First-principles data

Within optB86b-vdW, In$_\text{V}$ in L12 Ir$_3$V (1 of 8 replaced) (remark: doubtful: it includes the strain energy of another functional's geometry) is found to have an energy of substitution of 1.85 eV.